Calculated properties

We ran r2SCAN on HSE06 geometries on substitutional manganese on the aluminum site (Mn(Al)) in wurtzite AlN [P6₃mc] (charge -1, spin 5/2, about C3v symmetry, nucleus: Al with 4 N at 1.84 to 1.91 Å, 3.08 Å from the atom with the most spin, mean of 3 alike) and found that its e²qQ/h of ²⁷Al is -4.16 MHz and its atomic spin population (Voronoi partitioning) is 0.009 electrons.